Crystal, System, Theory, Remark, Specific resistance added to the clean boundary's [fΩ m²], Specific resistance [fΩ m²], Mean electron reflection probability [%], Landauer conductance per area [×10¹⁵ S/m²]
Ag-decorated Σ3 (111)[11̄0] STGB of BCC W, "substituting for W, 1.44 solute atoms per nm²", PBEsol + Landauer transport, the same calculation in r2SCAN missed its lab check on pure metals' clean boundaries; the functionals differ widely on the added resistance; may not be converged, -0.18, 1.23, 53.4, 0.4331
Ta at the Σ9 (221)[11̄0] symmetric tilt grain boundary in fcc Ir, "substituting for Ir, 2.25 solute atoms per nm²", PBEsol + spin-orbit coupling + Landauer transport, the same calculation in r2SCAN missed its lab check on pure metals' clean boundaries; may not be converged, 0.124, 0.796, 59.8, 0.7517
Sn at the Σ11(332)[11̄0] STGB in bcc Mo, "substituting for Mo, 4.3 solute atoms per nm²", PBEsol + Landauer transport, the same calculation in r2SCAN missed its lab check on pure metals' clean boundaries; may not be converged, 0.048, 0.933, 53.8, 0.5763